Calculated properties

Compound & Space group & System & Theory & E$_{surf}$ [J m-2] \\
\hline
hexagonal AlHf$_{4}$N$_{3}$ (aluminum hafnium nitride) & P6$_{3}$/mmc, No. 194 & (10$\bar{1}$0) slab & DFT-PBEsol & 1.99 \\